- rock salt RbF, non-spin-polarized: r²SCAN compression modulus 30 GPa [lab value: RbF (rocksalt, Fm-3m): bulk modulus = 26.2 GPa (293 K)]